First-principles data

NiTe2 (nickel ditelluride) (Pnnm) by BEEF-vdW → lowest optical phonon at the zone centre (negative if imaginary) 58.06 cm⁻¹
Ti3AsN2 (P63/mmc) by GGA-PBEsol → lowest optical phonon at the zone centre (negative if imaginary) 96.30 cm⁻¹, resistivity from phonons at 300 K (in the basal plane) 46.30 μΩ cm, resistivity from phonons at 300 K (along c) 32.02 μΩ cm, electron-phonon coupling constant λ 0.836, electrons' mean free path at 300 K 2.845 nm